dissociation of adsorbed cyclo[CH2CH2CH2CH2CH] into cyclo[CH2CH2CH2CHCH]* and H* on Rh(100) was studied in RPBE//rev-vdW-DF2, where its activation energy (Ea) relative to the adsorbed reactant state equals 0.30 eV. Within RPBE//rev-vdW-DF2, the reaction Ti(N(CH3)2)2Cl2* → Ti(CH3NCH2)(N(CH3)2)Cl2* + H* on Si-terminated C54-TiSi2(111) precovered with 8.8 Cl per nm² (surface cell area 1.36 nm²) (remark: the surface itself rearranges; the layer rearranges into a lower form than its reference; the barrier may be too high, as the path starts above the reactants' lowest state; counts from the reactant's rearranged layer; the top may be too high, as its layer is in a higher form than the reactant's; the search may have missed a lower arrangement of the layer; may include a further rebuilding of the surface; the reactant is unbound in this method, so this means little) is found to have an activation energy (Ea) relative to the adsorbed reactant state of 2.26 eV. (CH3)2NNH2* → CH3N(CH2)NH2* + H* on Ru(0001) precovered with 1.3 hfac nm⁻² (1.59 nm² cell, hfac: hexafluoroacetylacetonate) was studied in optB88-vdW//rev-vdW-DF2 (remark: the same calculation in rev-vdW-DF2 missed its lab check on clean surfaces' barriers), where its activation energy (Ea) relative to the adsorbed reactant state equals 0.67 eV. Within optB88-vdW//rev-vdW-DF2, the reaction CH3C(CH2)CH2* → tmm* + H* on Al-terminated NiAl(100) (tmm: trimethylenemethane) (remark: the same calculation in rev-vdW-DF2 missed its lab check) is found to have an activation energy (Ea) relative to the adsorbed reactant state of 0.82 eV. Within rev-vdW-DF2, scission of surface-bound RuCl2(CO)2 into surface-bound RuCl2(CO) and CO on the Al/Ru termination of RuAl(110) (remark: this method missed its lab check; an earlier saddle may be higher) is found to have an activation energy (Ea) relative to the adsorbed reactant state of 0.32 eV. the formation of SiN(CH3)2* and Cl* from adsorbed SiClN(CH3)2 on (010)-oriented ScSi with Sc/Si surface termination (Miller indices for c < a < b) was studied in rev-vdW-DF2 (remark: this method missed its lab check; the saddle is mainly another motion than the bond's breaking), where its activation energy (Ea) relative to the adsorbed reactant state equals 0.02 eV. Within optB88-vdW//rev-vdW-DF2, SiCl4* → SiCl3* + Cl* on Si-terminated tetragonal WSi2(112) with 14.5 preadsorbed Si atoms/nm² (surface cell area 1.24 nm²) (remark: the same calculation in rev-vdW-DF2 missed its lab check on clean surfaces' barriers; an adsorbed state may be short-lived; the search may have missed a lower arrangement of the layer; the saddle is mainly another motion than the bond's breaking) is found to have an activation energy (Ea) relative to the adsorbed reactant state of 0.44 eV. Within rev-vdW-DF2, IrH(PF3)4(ads) → Ir(PF3)4(ads) + H(ads) on Ir(111) at an O precoverage of 5.0 nm⁻² (surface cell area 1.61 nm²) (remark: this method missed its lab check on clean surfaces' barriers; the saddle is mainly another motion than the bond's breaking) is found to have an activation energy (Ea) relative to the adsorbed reactant state of 0.51 eV. *HfNBr3 → *HfNBr2 + *Br on the Hf/N-terminated HfN(100) facet was studied in optB88-vdW//rev-vdW-DF2 (remark: the same calculation in rev-vdW-DF2 missed its lab check), where its activation energy (Ea) relative to the adsorbed reactant state equals 0.45 eV. the reaction Al(C2H5)(dmap)* → Al(C2H5)* + dmap* on Al/Cu-terminated η2-CuAl(001) (axes b < c < a) (dmap: 1-dimethylamino-2-propoxide) was studied in r2SCAN+rVV10//rev-vdW-DF2 (remark: the same calculation in rev-vdW-DF2 missed its lab check; DFT didn't follow the whole path), where its activation energy (Ea) relative to the adsorbed reactant state equals 1.08 eV. the cyclo[CH2CH2CH2CH2CH2]* → cyclo[CH2CH2CH2CH2CH]* + H* step on tetragonal MoSi2(110) (Mo/Si termination) was studied in RPBE//rev-vdW-DF2 (remark: the reactant is unbound in this method, so this means little), where its activation energy (Ea) relative to the adsorbed reactant state equals 1.27 eV. the loss of one H atom from adsorbed CH3CH2OH to the Mo(110) surface, leaving CH2CH2OH* and H*, at a (CH3)3CN precoverage of 2.9 per nm² (surface cell area 1.75 nm²) was studied in r2SCAN+rVV10//rev-vdW-DF2 (remark: the same calculation in rev-vdW-DF2 missed its lab check on clean surfaces' barriers), where its activation energy (Ea) relative to the adsorbed reactant state equals 1.00 eV, its Ea,rev (from separately adsorbed products) equals 1.50 eV and its Ea,app (from the gas-phase reactant) equals 0.25 eV. Within r2SCAN+rVV10//rev-vdW-DF2, the reaction cyclo[C(CH2CH3)(SiCl2)CHCHCHCH]* → (EtCp)* + SiCl2* on Co/Si-terminated CoSi2(110) (remark: the same calculation in rev-vdW-DF2 missed its lab check) is found to have an activation energy (Ea) relative to the adsorbed reactant state of 0.83 eV. Within optB88-vdW//rev-vdW-DF2, the dissociation of adsorbed Ti(CH3)Cl3 into adsorbed Ti(CH3)Cl2 and Cl on the H-covered, Al-terminated Al3Ti(110) surface (17.1 H nm⁻²) (surface cell area 1.4 nm²) (remark: the same calculation in rev-vdW-DF2 missed its lab check on clean surfaces' barriers; the search may have missed a lower arrangement of the layer) is found to have an activation energy (Ea) relative to the adsorbed reactant state of 0.12 eV. Within rev-vdW-DF2, the dissociation of adsorbed Al(CH3CH(CH2)CH3)2(Cp) into adsorbed Al(CH3CH(CH2)CH3)2 and adsorbed Cp on Al/Co-terminated CoAl(110) (remark: this method missed its lab check; an adsorbate's ring lies on the surface, and has nearly left its metal; the barrier may be too low, as DFT didn't follow the whole path) is found to have an activation energy (Ea) relative to the adsorbed reactant state of 0.61 eV. Within RPBE//rev-vdW-DF2, the reaction NiCp(NO)* → Ni(Cp)* + NO* on Ni/Si-terminated NiSi(111) precovered with 5.2 CH3 per nm² (surface cell area 1.16 nm²) (remark: the layer rearranges into a higher form than its reference, and a lower one may exist; an adsorbed state may be short-lived; the reactant is unbound in this method, so this means little) is found to have an activation energy (Ea) relative to the adsorbed reactant state of 0.27 eV.